Simulation summary

| Compound | Case | Theory | Remark | Quadrupole coupling C_Q of ¹¹⁵In [MHz] |
|---|---|---|---|---|
| InGaZnO$_4$ in a low-density amorphous state at 5.24 g/cm³ | In atom (bonded to 6 O; 3.83 Å from the defect) at an O vacancy holding two H (charge 0; as two H on metals; the missing O was bonded to 2 Ga and 1 Zn; nearest metals Ga at 1.9 Å, Zn at 2.1 Å, Ga at 2.2 Å, In at 3.4 Å and Ga at 3.7 Å) | HSE06 on r2SCAN geometries | such values missed their lab check, which had only other elements; a learned potential made the glass; the sign means little, as η is near 1 | 204 |